CsLuC₂O₆ (space group C2/c) was studied in SevenNet-0 (machine-learned potential), where its softest optical mode frequency at q = 0 (negative if unstable) equals 18.42 1/cm.
Within SevenNet-l3i5 (machine-learned potential), beta-molybdenum disilicide (space group P6₂22) is found to have a softest optical mode frequency at q = 0 (negative if unstable) of 111.1 1/cm.